Simulation summary

Formula; Space group; Case; Theory; Result
CH2N4; P1; at 6 GPa; rVV10; "maximum first-shell bond length around nitrogen 1.363 Å; relative volume variation -18.37 %"
Al3NPAs; Imm2; -3% biaxial strain in the (001) plane; r²SCAN; "maximum first-shell bond length around nitrogen 2.007 Å; strain component in the direction normal to (001) 3.474 %"